We ran transition-state theory on optB88-vdW//r²SCAN+rVV10 on the reaction O-H* + Ru(C6H6)(chd) → O-Ru(C6H6)(chd·H)* (Ru(C6H6)(chd) = (benzene)(1,3-cyclohexadiene)ruthenium) at a full inhibitor layer of acetic acid (bound by AcOH + OH* → C2H3O2* + H2O; 3.4 per nm²) on amorphous SiO2 with 4.1 OH per nm² (1.45 nm² cell, gas at 10 Pa) (remark: not checked against measurements; a spectator ligand has slipped on or left its metal; one patch of a glass that a learned potential made; the product can fall back, so it assumes a further step that takes 1 s; the slab has a lower form; with estimated vibrations) and found that its log10 of the net rate per site in s⁻¹ at 150 °C, for this reaction in the absence of competing ones is -19.7, its log10 of the net rate per site in s⁻¹ at 250 °C, for this reaction in the absence of competing ones is -18.7 and its log10 of the net rate per site in s⁻¹ at 350 °C, for this reaction in the absence of competing ones is -18.1.